Simulation summary

crystal  space group  case  method  remark  result
an O vacancy in amorphous In-Ga-Zn oxide (In:Ga:Zn = 3:2:1)  -  mean over sites  DD-PBE0  a learned potential made the glass; not checked against measurements; some of its traps are shallow in r2SCAN, and may ionise in a larger cell; at some sites another trap is over 1 eV lower  trap depth below E_C of the (+2/0) level, after any downhill migration hop in each charge state -0.13 eV
a single Co adatom on two layers of pseudomorphic Pd on Mo(110)  -  -  r²SCAN+rVV10  this method missed its lab check on metal adatoms; the added element's arrangement is assumed; one such structure, met by chance  atomic adsorption energy with respect to the isolated atom, once incorporated into or reconstructing the surface -4.029 eV
bare β-Si3N4(10-10)  -  Zr atom (in Cl2Zr; bonded to 2 Cl, and to 3 N of the surface) of reacted ZrCl4 (split into Cl2Zr (on N and Si) and 2 × Cl (on Si)), coverage 0.76 per nm²  HSE06 ΔSCF on r²SCAN+rVV10 geometries  not checked against measurements; other products may be lower; less sure, as electrons probably drifted into a level that the hole pulls down; less sure for a transition metal in a compound  Zr 3d5/2 chemical shift referenced to the zirconium atom bonded to 4 Cl in the free ZrCl4 molecule -1.56 eV
Si at the Σ19 (116)[1-10] symmetric tilt grain boundary in bcc W  -  1.62 solute atoms per nm²  r2SCAN meta-GGA  this method missed its lab check  minimum segregation energy over all sites, relative to the most stable bulk W site (negative if bound) -2.26 eV
an extra Ga atom in amorphous Y2O3  -  charge +1, Fermi level at mid-gap, mean over cells' lowest sites  DD-PBE0 on r²SCAN geometries  not checked against measurements; a learned potential made the glass; the glass settled further in some cells  solution energy with a gas-phase Ga atom as reference -2.73 eV
(101) surface of α-cristobalite SiO2 with a single-silanol density of 4.9 nm⁻²  -  Fe atom (in C8H17FeN2; bonded to 2 N, and to 2 O of the surface) of the adsorbed product of the step O-H* + Fe(iPr-amd)2 → O-Fe(iPr-amd)* + HiPr-amd (iPr-amd = N,N'-diisopropylacetamidinato), 0.61 nm⁻² coverage  r²SCAN ΔSCF on r²SCAN+rVV10 geometries  its lab check passed, but had no case like this; its calibration, in a metal, may not carry over; the product may have lower forms; less sure, as electrons probably drifted into a level that the hole pulls down; about the mean of a spin-split line; functionals disagree widely; less sure for a transition metal in a compound  Fe 2p3/2 core ionization energy (relative to the vacuum level of the surface with no adsorbate, calibrated using one experimental peak) 714.50 eV
shorted capacitor of polar (Pca21) ZrO2 (001) on Ti-ended TiN(111) and under Mo(110)  -  8 cation planes thick, rock-salt TiN and bcc Mo strained to fit the film, abrupt single-domain model, polarization counted from cubic fluorite  r²SCAN+rVV10  not checked against measurements  lower principal strain of the bottom electrode to fit the film (positive if tensile) 1.7 %; higher principal strain of the bottom electrode to fit the film (positive if tensile) 1.9 %; lower principal strain of the top electrode to fit the film (positive if tensile) 1.2 %; higher principal strain of the top electrode to fit the film (positive if tensile) 3.0 %
otherwise clean GaAs(110) surface  -  reaction Ga(C2H5)2* → GaC2H5* + H* + C2H4(g) (β-hydride elimination; the group's β H atom goes to a surface Ga atom that is three or more bonds from its site) at two bonded surface atoms (Ga-H and As-Ga(C2H5)2), 1.35 nm² simulation cell  r²SCAN+rVV10  -  H-Ga distance in the product between the atoms that were meant to bond 2.04 Å
an extra F atom in amorphous Ti42C17N41  -  in one cell, at the most stable site, with nearby atoms Ti 1.96, Ti 2.03, N 2.52 Å away  r2SCAN meta-GGA  a learned potential made the glass  vibrational frequency ν_min of F (lowest of 3 modes, fixed host) 76 cm⁻¹; median of the three fluorine vibration frequencies in the frozen-host approximation 360 cm⁻¹; highest of the three F vibrational frequencies with host atoms fixed 440 cm⁻¹
Si(100)-(2×1), with one OH and one H on each dimer, and every OH on the same side of the row  -  Cl atom (bonded to Nb; Cl-Nb 2.33 Å; one of 4 alike) of intact adsorbed NbCl5, coverage 0.85 per nm²  r²SCAN ΔSCF on r²SCAN+rVV10 geometries  its lab check passed, but had no case like this; the surface is metastable, as it has a lower form; less sure, as electrons probably drifted into a level that the hole pulls down  Cl 2p3/2 core ionization energy (relative to the vacuum level of the surface with no adsorbate, calibrated using one experimental peak) 203.34 eV
gas-phase abstraction TS for AlH(CH3)2 + Br → AlH(CH2)(CH3) + HBr  -  doublet PES  ωB97X-D3(BJ)  -  imaginary frequency magnitude 201 cm⁻¹; Al–Br bond length (additional bond between the reactants) 2.85 angstrom; Al-Br Mayer bond order (extra bond between the reactants) 0.26; Hirshfeld charge of the first reactant fragment -0.03 e; net spin population on the first reactant fragment 0.92
ligand-exchange pathway from TiHI3 + BH3 to TiH2I2 + BH2I in the gas phase  -  -  collision-limit rate theory on ωB97M-V//ωB97X-D3(BJ)  not checked against measurements; no saddle was found, and the real rate may be far lower; the pair may be trapped as a complex  log₁₀ of the upper-bound fraction of reactive collisions at 100 °C (infinite-pressure limit) -13.8; log₁₀ of the upper-bound fraction of reactive collisions at 200 °C (infinite-pressure limit) -10.6; log₁₀ of the upper-bound fraction of reactive collisions at 300 °C (infinite-pressure limit) -8.5; log₁₀ of the upper-bound fraction of reactive collisions at 400 °C (infinite-pressure limit) -7.0
the transition state of the gas-phase ligand exchange TiF4 + SnCl4 → TiClF3 + SnCl3F  -  singlet path, step 1 of 2  ωB97X-D3(BJ)  -  Sn–F distance (bond formed in the reaction) 2.06 angstrom; Mayer bond order of the Sn–F bond formed in the reaction 0.42
α-Al2O3  R-3c  Hf on Al's site next to Mg on Al's site, in its lowest form at each charge  HSE06 hybrid DFT  not checked against measurements  ΔE_f (q = 0) at a hydrostatic volume change ΔV/V_0 = -1.5% 346 meV; ΔE_f (q = 0) at a hydrostatic volume change ΔV/V_0 = +1.5% -338 meV; ΔE_form (-2% biaxial strain, (001) plane, q = 0) 770 meV; ΔE_form (+2% biaxial strain, (001) plane, q = 0) -744 meV; formation energy at -1% strain under [100] uniaxial stress relative to the unstrained crystal, charge state 0, energetically most favourable orientation 124 meV; formation energy at +1% strain under [100] uniaxial stress relative to the unstrained crystal, charge state 0, energetically most favourable orientation -142 meV
activated complex of the gas-phase reaction in which SiH2Cl2 silylates IrCl(CO)3 to yield Ir(SiHCl2)(CO)3 and HCl  -  singlet PES, step 1/2  ωB97X-D3(BJ)  -  d(Ir–Cl) for the bond broken by the reaction 2.37 angstrom; Mayer bond order of the Ir–Cl bond broken in the reaction 0.71; d(H–Si) for the bond broken by the reaction 1.54 angstrom; Mayer bond order of the H–Si bond broken in the reaction 0.81; Ir–Si distance (bond formed in the reaction) 2.85 angstrom; Mayer bond order of the Ir–Si bond formed in the reaction 0.14
CF4 on amorphous HfO2 with fluorine at 6.7 per nm²  -  molecular adsorption, coverage 0.84 nm⁻²  r²SCAN+rVV10  not checked against measurements; one small patch, and a learned potential made the glass; the surface is metastable, as it has a lower form  E_slab+ads − E_slab − E_ads,free -0.47 eV
bare Ge(100) p(2×2) surface with tilted dimers  -  C atom (bonded to H, 2 C and Zr; one of 5 alike) of intact adsorbed ZrCp(NMe2)3, 0.78 nm⁻² coverage  r²SCAN ΔSCF on r²SCAN+rVV10 geometries  not checked against measurements; less sure, as electrons probably drifted into a level that the hole pulls down  C 1s XPS binding-energy shift vs. the C with H, 2 C and Zr neighbors in gas-phase CpZr(NMe2)3 1.03 eV; final-state (screening) part of the C 1s shift (relative to C bonded to H, 2 C and Zr in gaseous ZrCp(NMe2)3) -1.31 eV
amorphous oxide of In and Zn in the atomic ratio 1:3  -  H atom (neighbours Zn at 1.58 Å (which has 3 O); nearest O at 2.69 and 2.85 Å) at an O vacancy holding one H (charge -1; as H on metal; the missing O was bonded to 2 In and 2 Zn; nearest metals Zn at 2.1 Å, In at 2.2 Å, In at 2.3 Å, Zn at 2.8 Å and Zn at 3.0 Å)  LAK on r²SCAN geometries  such values missed their lab check, which had only other elements; a learned potential made the glass; it may ionize in a larger cell; metals trap two of the electrons, and in HSE06 such forms are almost never as stable as charge +1  nuclear quadrupole coupling constant C_Q of ²H 0.067 MHz; EFG asymmetry parameter η 0.06
diffusion of the pair of substitutional B and a vacancy on Si sites along the coincidence interface of Si-terminated NiSi2(111) with Ti-terminated TiN(111)  -  surface cell ratio 7:12, misorientation 10.9°, ε1 = -2.8% and ε2 = -2.8% in TiN  r2SCAN meta-GGA  this method missed its lab check; an idealized interface; a path might leave an antisite behind  migration barrier E_m, [-101] direction 1.81 eV; migration barrier E_m, [1-21] direction 1.81 eV; lowest-direction migration energy relative to bulk 0.27 eV; migration barrier in the easiest direction minus the bulk's, plus the segregation energy -0.45 eV
HfZrO4  Pc  Sc on Hf's site next to interstitial H, polar orthorhombic phase, Hf and Zr in alternate (001) planes, charge -1, spin 1/2, about C1 symmetry, nucleus: Zr with 7 O at 2.04 to 2.29 Å, 3.55 Å from the atom with the most spin  DD-PBE0 on HSE06 geometries  not checked against measurements; this charge is never the stable one  e²qQ/h (⁹¹Zr) 20.7 MHz
TaN/o-Hf0.5Zr0.5O2/TaN stack in short circuit ((001)-oriented Pca2_1 film, Ta-terminated (111) electrodes)  -  N = 8 cation planes, ordered alloy, strained rock-salt TaN fitted to the film, atomically sharp single-domain model, polarization referenced to cubic fluorite, 1/2 O removed for every outermost cation at the top interface, polarization directed toward the top interface  TASK on r²SCAN+rVV10 geometries  not checked against measurements; an electrode reconstructed  through-thickness electric field in the film (positive along P, negative against it) -3.0 MV/cm
MoP  P-6m2  unsupported (0001) film with a thickness of 3.02 nm, made, 19 atomic layers, Mo-terminated on both sides, ordered N adlayer of 5.5 atoms/nm² on the top surface, T = 300 K, transport along [1-100]  RPBE on rescaled r²SCAN geometries  not checked against measurements  conductance per unit width in the ballistic limit (Fermi energy shifted by -0.2 eV) 20.1 G₀/nm; conductance per unit width in the ballistic limit (Fermi energy shifted by -0.1 eV) 20.1 G₀/nm; conductance per unit width in the ballistic limit (Fermi energy shifted by +0.1 eV) 19.3 G₀/nm; conductance per unit width in the ballistic limit (Fermi energy shifted by +0.2 eV) 18.5 G₀/nm
amorphous In-Ga-Zn-O (In:Ga:Zn = 2:1:2)  -  O atom (bonded to 1 Ga and 2 Zn at 1.80 to 1.98 Å), pristine structure from quench run 6  r²SCAN with semicore states  such values missed their lab check; a learned potential made the glass  electric quadrupole coupling constant C_Q of the O-17 nucleus 5.17 MHz
β-Mo2N (001), clean surface  -  etch step *NH + HCl(g) → Cl (on 2 Mo) + *NH-H (HCl splitting its H-Cl bond; once the site has reacted with 1 HCl), in-plane supercell area: 1.44 nm2  rev-vdW-DF2//r²SCAN+rVV10  not checked against measurements; a barrierless path may exist; a higher saddle may lie on the way; a lower path may exist; its electronic state is in doubt; r2SCAN+rVV10's magnetism here may be an artefact; the saddle covers only a later part of the step; the saddle covers only part of the step; the surface is metastable, as it has a lower form  activation energy of the reverse reaction 0.29 eV
cubic BN  -  defect pair of a carbon substitutional on nitrogen and a carbon substitutional on boron, charge +1, spin 1/2, about Cs symmetry, nucleus: N with 1 C at 1.52 Å and 3 B at 1.58 to 1.60 Å, 2.43 Å from the atom with the most spin  DD-PBE0 on HSE06 geometries  -  isotropic part of the nitrogen-14 hyperfine tensor 2.40 MHz; axial part b of the ¹⁴N hyperfine interaction (A∥ = a_iso + 2b) 1.95 MHz; quadrupolar coupling constant C_Q for nitrogen-14 2.87 MHz; site spin magnetisation (Voronoi-cell integration) 0.029 electrons
inward diffusion of N at the Nb(110) surface  -  1.6 N atoms/nm², from its most stable site up to 2.15 Å deep to that 2.15 to 4.3 Å deep  RPBE on rescaled rev-vdW-DF2 geometries  the same calculation in rev-vdW-DF2 missed its lab check  overall ΔE‡ (no ZPE correction) 1.45 eV
gaseous SePh2  -  name: diphenylselenium  G0W0@ωB97X-D3(BJ)//ωB97X-D3(BJ)  -  negative of the energy of occupied level 7 relative to vacuum, counted from the highest, degenerate levels grouped 12.4 eV; negative of the energy of occupied level 8 relative to vacuum, counted from the highest, degenerate levels grouped 12.7 eV; negative of the energy of occupied level 9 relative to vacuum, counted from the highest, degenerate levels grouped 13.0 eV; negative of the energy of occupied level 10 relative to vacuum, counted from the highest, degenerate levels grouped 13.2 eV; negative of the energy of occupied level 11 relative to vacuum, counted from the highest, degenerate levels grouped 14.0 eV; negative of the energy of occupied level 12 relative to vacuum, counted from the highest, degenerate levels grouped 14.6 eV
a 5-atom Fe cluster on bare wurtzite ZnO(10-10)  -  lowest form found, unreacted with the surface  r²SCAN+rVV10  this method missed its lab check  −E_form per atom of the adsorbed cluster, relative to isolated adatoms (positive = stable) 0.70 eV; energy to remove one atom from the cluster as an isolated adatom 1.13 eV; energy per metal atom referenced to the bulk phase of the metal 1.56 eV; E_bind per atom, free-atom reference (positive = stable) 3.33 eV
Mo vacancy near the amorphous HfO2/monolayer MoS2 interface  -  3.0 Å into the monolayer MoS2 from interface 1, at a site bonded to 6 S, Fermi level at the VBM of monolayer MoS2, against bcc Mo  r²SCAN+rVV10  one site in one model; the carrier is trapped on other atoms nearby; not converged with the cell's size; not checked against measurements  ΔH_f (q = -2) 9.40 eV; ΔH_f (q = -3) 11.23 eV
a-Al2O3 on a-In3GaZn2O8  -  Ga atom (bonded to 5 O at 1.85 to 2.14 Å; 3.0 Å from the defect's centre; 6.2 Å into the amorphous In3GaZn2O8 from the interface) at an O vacancy (charge +2; 6.8 Å into the amorphous In3GaZn2O8 from the interface) in a stack  HSE06 hybrid DFT  one small model of the interface; includes a wider rearrangement of the stack; an unsure alignment  ground-state intrinsic atomic orbital charge q_IAO of Ga 1.04 e
CH2OH adsorbed on Ru(10-15) precovered with 8.9 CO per nm²  -  1.35 nm² cell  RPBE//rev-vdW-DF2  the same calculation in rev-vdW-DF2 missed its lab check on clean surfaces; the search may have missed a lower arrangement of the layer  formation energy (gas-phase references: CH4, H2O, H2) 2.46 eV; weakening of adsorption relative to the clean surface (positive if weaker) 1.31 eV
amorphous oxide of Ga and Zn in the atomic ratio 1:1  -  O atom (neighbours Ga at 1.83 Å (which has 4 O), Ga at 1.84 Å (4 O), Ga at 1.93 Å (4 O); 3.35 Å from the defect) at an O vacancy holding one H (charge +1; as H on metal; the missing O was bonded to 1 Ga and 2 Zn; nearest metals Zn at 1.7 Å, Zn at 2.0 Å, Ga at 2.9 Å, Ga at 3.0 Å and Ga at 3.4 Å)  LAK on r²SCAN geometries  such values missed their lab check; a learned potential made the glass  electric quadrupole coupling constant C_Q of the O-17 nucleus 3.81 MHz; EFG asymmetry parameter η 0.16